r2SCAN+rVV10//rev-vdW-DF2 predicts that the sublimation Hf2(acac)2(OiPr)6(s) → Hf2(acac)2(OiPr)6(g) (hypothetical P-1 molecular crystal with the packing of its Zr counterpart, primitive cell with Z = 1) (remark: the same calculation in rev-vdW-DF2 missed its lab check on differences between like compounds) has a ΔE_sub (static, no vibrations) of 174.7 kJ mol⁻¹ and a sublimation enthalpy ΔH_sub at 298 K of 172.5 kJ mol⁻¹.

DFT (r2SCAN) gives the 13 O atoms (those within 4 Å of the defect) at an O vacancy holding one H (charge -1; as H on metal; the missing O was bonded to 3 Ga; nearest metals Ga at 2.0 Å, Ga at 2.2 Å, Ga at 2.2 Å, Ga at 3.4 Å and In at 3.5 Å) in a-InGaO (In:Ga = 1:5) (remark: not checked against measurements; a learned potential made the glass; it may ionize in a larger cell; metals trap two of the electrons, and in HSE06 such forms are almost never as stable as charge +1; without the cell's charged background, about 0.2 eV higher per unit of positive charge) a mean O 1s ΔBE (initial state, same atoms, defective minus defect-free) of -0.08 eV.

hybrid DFT (HSE06) predicts that As-site Sn (Sn_As) in ZB gallium arsenide (charge 0, spin 1/2, about C1 symmetry, nucleus: As with 4 Ga at 2.44 to 2.46 Å, 4.06 Å from the atom with the most spin) (remark: probably depends on the cell's size; sensitive to the k-mesh; the isotropic part lacks core polarization; in a test radical the isotropic part was over 25% off the all-electron value) has a smallest-magnitude principal value of the ⁷⁵As hyperfine tensor of -7.22 MHz, a ⁷⁵As hyperfine principal component A2 (ordered by magnitude) of -9.65 MHz and a ⁷⁵As hyperfine principal component Azz (largest in magnitude) of 48.9 MHz.

PBE0-D3(BJ)/SMD//B3LYP-D4 gives Ge–O bond scission in Ge(OH)3-OGe(OH)3, a molecular model of GeO2, via acidic hydrolysis with H3O⁺ in water (with 2 extra explicit water molecules and 1 M etchant, via an associative route other than the lowest route identified) (remark: this method missed its lab check; probably too high, as the hydronium must stay beside the bond) a ΔG‡ at 25 °C (maximum rise in G from the reactants or any prior minimum) of 54.7 kJ mol⁻¹.